Within PBEsol on r2SCAN geometries, the (111) ISF in AlP in F-43m is found to have a −eΔφ across the fault, going toward the cation face (φ = electrostatic potential) of 0.065 eV.
Within rev-vdW-DF2, one nitrogen atom incorporated on the aluminum sublattice in the outermost plane of the aluminum-terminated (100) face of NiAl (N relaxes off the site) (remark: metastable, as the impurity lies over 1 eV lower away from the site) is found to have a height of N relative to the top atomic plane of the clean surface of -1.10 Å, an off-site displacement of N of 1.10 Å, a N–Al NN distance of 1.89 Å, a N–Ni NN distance of 1.95 Å, a N Bader charge of -1.39 e and a Δr_max (host atoms) of 0.20 Å.
The reaction [C5H14NSi]* + Mo(MeCp)(CO)2(NO) → MeCp* + [C5H14NSi]Mo(CO)2(NO)* (Mo(MeCp)(CO)2(NO) = dicarbonyl(methylcyclopentadienyl)(nitrosyl)molybdenum) at a full inhibitor layer of (dimethylamino)trimethylsilane (bound by SiMe3(NMe2) → SiC5H14N* + ½ H2; 2.0 per nm²) on Mo(110) (clean surface) (1.54 nm² cell, gas at 10 Pa) was studied in transition-state theory on optB88-vdW//r2SCAN+rVV10 (remark: not checked against measurements; from a constrained structure, not a true saddle; the product can fall back, so it assumes a further step that takes 1 s; with estimated vibrations), where its log10 of the net turnover frequency in s⁻¹ at 150 °C, neglecting competing reactions equals -28.6, its log10 of the net turnover frequency in s⁻¹ at 250 °C, neglecting competing reactions equals -26.5 and its log10 of the net turnover frequency in s⁻¹ at 350 °C, neglecting competing reactions equals -25.1.
Within r2SCAN-D4//PBE0-D3(BJ), the gas-phase reaction PBr3 + H2O → PBr2(OH) + HBr (remark: not checked against measurements) is found to have an enthalpy change of the reaction at 298 K of -13.2 kJ/mol.
Within PBEsol at r2SCAN's lattice, a complex of oxygen-site carbon and gallium-site magnesium in beta-Ga2O3 in C2/m (charge +2, at a 6-fold site of Ga and a 3-fold site of O, C1 symmetry, local vibrational mode: the 2nd highest of 2, mainly a stretch of O-C) (remark: its lab check passed, but had no case like this) is found to have a mode frequency (harmonic) of 995 1/cm.
Within transition-state theory on optB88-vdW//r2SCAN+rVV10, the reaction N-H* + WF6 → N-WF5* + HF at a full inhibitor layer of acetic acid (bound by AcOH + NH2* → C2H3O2* + NH3; 4.3 per nm²), less one molecule per cell, on amorphous Si3N4 with 4.3 NH2 and 4.3 NH per nm² (1.16 nm² cell, gas at 10 Pa) (remark: not checked against measurements; its edge-sharing tetrahedra may be unusually reactive; one patch of a glass that a learned potential made; the slab has a lower form; with estimated vibrations) is found to have a log10 of the net turnover frequency in s⁻¹ at 250 °C, neglecting competing reactions of -5.1, a log10 of the net turnover frequency in s⁻¹ at 400 °C, neglecting competing reactions of -4.0 and a log10 of the net turnover frequency in s⁻¹ at 550 °C, neglecting competing reactions of -3.3.
gaseous GeMe3⁺ (singlet, cation of: trimethylgermanium) was studied in ωB97X-D3(BJ), where its zero-point vibrational energy equals 2.972 eV.
a-HfO2/a-Al2O3 interface with a nearby oxygen vacancy (0.5 Å into the amorphous Al2O3 from interface 2, at a site bonded to 2 Al + 1 Hf) was studied in HISS (remark: one site in one model; the glass itself may hold the carrier; the same calculation in HSE06 missed its lab check), where its 0/-2 trap level above the valence band edge of amorphous HfO2 equals 5.70 eV.
the reaction Al(Cp)* → Al* + (Cp)* on Al/Sc-terminated Al3Sc(111) was studied in RPBE//rev-vdW-DF2 (remark: this method puts whole depositions too far uphill), where its ΔE_rxn (species adsorbed separately) equals -0.05 eV.
the gas-phase dissociation Et2S → CH3CH2SCH2 + CH3 (parent molecule: diethyl sulfide) was studied in PBE0-D3(BJ)//ωB97X-D3(BJ) (remark: not checked against measurements), where its D_0 equals 3.35 eV.
Vacancy-mediated gold diffusion in NiSi in Pnma (on Si's site, paired with a vacancy of Si, axes b < a < c) was studied in PBEsol on r2SCAN geometries (remark: not checked against measurements; activation energies built on it missed their lab check), where its migration barrier Em (∥ [010]) equals 1.35 eV, its upper bound on the 3D migration barrier equals 1.61 eV and its energy of the highest solute–vacancy exchange transition state above the lowest-energy solute–vacancy pair equals 0.39 eV.
A Si atom (bonded to 4 Si at 2.35 to 2.39 Å; 2.3 Å from the defect's centre; 3.3 Å into the Si from the interface) at a Si vacancy (charge -1; spin moment 1 μB; 4.8 Å into the Si from the interface) in a stack of SiO2 on Si(001) (model 3) was studied in PBEsol ΔSCF on HSE06 geometries (remark: atoms' shifts narrowly missed their lab check; one small model of the interface; atoms move off their sites; the frozen core made Si's shifts 12% too large in test molecules), where its initial-state component of the Si 2p binding-energy shift, referenced to the average peak position inside the pristine silicon equals -0.35 eV and its total minus initial-state Si 2p binding energy shift, both relative to the interior average of the defect-free Si equals -0.01 eV.
H_O in low-density a-InGaZnO4 (4.75 g/cm³) (24 sampled sites that can trap electrons, Fermi level at the conduction band minimum) was studied in r2SCAN meta-GGA (remark: a learned potential made the glass; not checked against measurements), where its percentage of sites with q = +1 as the lowest-energy charge state equals 100 %.
Within rev-vdW-DF2//r2SCAN+rVV10, the etch step (*Ge)2SiCl2 + Cl(g) → (*Ge)SiCl3 + *Ge• (Cl• breaking the Si-Ge back bond, from the Si side; once the site has reacted with 1 Cl2; Ge in place of two of the site's Si neighbours) on Si(100)-(2×1), with one Cl on each dimer atom (1.18 nm² cell) (remark: not checked against measurements; includes the strain of a crowded layer; the path was followed in a higher electronic state; without the halogen atom's spin-orbit coupling) is found to have a reaction energy relative to the separated reactants of -2.60 eV.
Within ωB97M-V/SMD//B3LYP-D4 with no outer waters, aqueous [Ba(HO2)(OH)(H2O)6] (distorted dodecahedral, singlet, ligand bound by 1 O, protonated at O; ligand, in any protonation state: peroxide) is found to have a HOMO eigenvalue of -8.952 eV, a lowest unoccupied MO energy (orbital may be spatially diffuse) of 0.392 eV, a continuum-model energy of solvation of -213.4 kJ/mol and a total dipole moment of 15.82 D.
Within HSE06 on r2SCAN geometries, an O atom (bonded to 3 In; 2.80 Å from the defect) at an O vacancy holding one H (charge -1; as H on metal; the missing O was bonded to 2 In and 2 Zn; nearest metals Zn at 1.8 Å, In at 2.0 Å, Zn at 2.3 Å, In at 2.7 Å and In at 3.7 Å) in a-InGaZnO (In:Ga:Zn = 5:1:6) (remark: such values missed their lab check; a learned potential made the glass; it may ionize in a larger cell; metals trap two of the electrons, and in HSE06 such forms are almost never as stable as charge +1) is found to have a C_Q (e²qQ/h) of ¹⁷O of 4.65 MHz.